When LiCuGa2Se3S (P1) is calculated with DFT (PBEsol), the bulk modulus is 56 GPa.
When HfSe2SnTe2 (P-3m1) (under uniaxial strain of -2.4% in the [0001] direction) is calculated with r2SCAN+D3(BJ), the density of states within about 0.2 eV of the Fermi level is 0.135 states/eV per atom, the energy relative to the unstrained cell is 1.750 meV/atom and the uniaxial stress, positive in tension is -0.836 GPa.
When CrO3Sb (R3c) is calculated with HISS (remark: doubtful), the largest spin moment on one atom is 2.573 μB.
We ran WC on Mo2N2TiZr (Pm) and found that its density of states within about 0.2 eV of the Fermi level is 0.572 states/eV per atom.
When Al6As5Sb (P3m1) (fixed Ga6As5Sb cell) is calculated with DFT-LDA, the calculated band gap is 0.58 eV.
When ordered Ga0.5Al0.5As (P3m1) ((0001)-plane biaxial strain: +0.5%) is calculated with PET-MAD-S 1.6 (machine-learned potential), the energy relative to the unstrained cell is 0.562 meV/atom and the mean in-plane stress, positive in tension is 0.780 GPa.
We ran DD-r2SCANH on F2LaS2Sb (Pmn21) ((001)-plane biaxial strain: +0.75%) and found that its calculated smallest direct gap is 2.983 eV.
We ran HSE06 hybrid DFT on Au3BaO6Sr2 (C2/m) and found that its volume is 21.1 Å³ per atom.
When CaTaNbO6 (Cm) is calculated with rMGGAC, the calculated smallest direct gap is 4.404 eV.
We ran BEEF-vdW on HfYZr (P3m1) and found that its resistivity times mean free path, ρλ (in the basal plane) is 10.12 10⁻¹⁶ Ω m² and its resistivity times mean free path, ρλ (along c) is 9.939 10⁻¹⁶ Ω m².
We ran HSE06 hybrid DFT on ordered MgS0.2Se0.8 (Immm) (under 2 GPa) and found that its calculated band gap is 2.76 eV.
We ran HSE06 hybrid DFT on GaNi2 (I4/mcm) (under 8 GPa) (remark: without LO-TO splitting) and found that its highest zone-center phonon frequency is 371 cm⁻¹.
When MgPtTiZn (F-43m) is calculated with PET-OMat-S (machine-learned potential), the longitudinal speed of sound in a polycrystal is 4.610 km/s, the transverse speed of sound in a polycrystal is 2.355 km/s and the elastic Debye temperature is 312.4 K.
When InGa2Al3Sb6 (P3m1) (at 1 GPa) is calculated with DFT (PBEsol), the volume is 29.3 Å³ per atom.
We ran HSE06 hybrid DFT on BaCaPd4Zn4 (Cmmm) and found that its density of states within about 0.4 eV of the Fermi level is 0.290 states/eV per atom and its energy of mixing from CaPd2Zn2 and BaPd2Zn2 in the I4/mmm structure is 13.62 meV/atom.
When AuCuGa2O4 (P-6m2) (under 8 GPa) is calculated with LMBJ, the calculated smallest direct gap is 2.488 eV.
When In2Sb2S3Se3 (R3m) is calculated with PET-OMAD-S+D3(BJ) (machine-learned potential), the lowest optical phonon at the zone centre (negative if imaginary) is 29.72 cm⁻¹.
When Al3As2InSb2 (Cm) ((010)-plane biaxial strain: +1.6%) is calculated with HSE06 hybrid DFT, the calculated band gap is 0.43 eV.
When Al3As3In2P2 (R3m) ((0001)-plane biaxial strain: +0.5%) is calculated with SevenNet-l3i5 (machine-learned potential), the volume is 25.0 Å³ per atom.
We ran HSE06+D3(BJ) on MgThBr6 (P-31m) and found that its calculated band gap is 4.59 eV.
When AuMgRbSe2 (Cmme) (fixed RbMgAuTe2 cell) is calculated with HSE06 hybrid DFT, the calculated smallest direct gap is 2.715 eV.
When Mo2Ni (I4/mcm) is calculated with PET-OMat-S (machine-learned potential), the volume is 14.1 Å³ per atom.
When RbSbZn (P-6m2) is calculated with GW (G₀W₀@HSE06), the calculated band gap is 1.33 eV.
When O9Sc4Sr3 (R-3m) is calculated with SevenNet-0 (machine-learned potential), the volume is 14.2 Å³ per atom.
We ran DFT (PBEsol) on Al2Ga3InP6 (Pmm2) (remark: without LO-TO splitting) and found that its highest zone-center phonon frequency is 445 cm⁻¹.
When IrMnSnTi (F-43m) is calculated with TM, the calculated band gap is 0.37 eV.
We ran PBE0 on Al2As5Ga2In (Imm2) and found that its calculated smallest direct gap is 2.228 eV.
When AuSiAs (R3m) (-3% uniaxial strain along [11-20]) is calculated with r2SCAN meta-GGA, the volume is 22.1 Å³ per atom.
We ran PBEsol+SOC on PrCoCuB2 (F222) and found that its net magnetic moment is 0.46 μB per atom.
When CuRu2W (P4/mmm) (fixed WPt2Cu cell) is calculated with mBEEF, the calculated band gap is 0.00 eV.
We ran MS-B86bl on BaN2S2Sr4 (C2/m) and found that its volume is 27.0 Å³ per atom.
We ran DFT (PBEsol) on Ga2Se6Sr3 (I4/mmm) and found that its formation energy is -1.24 eV per atom.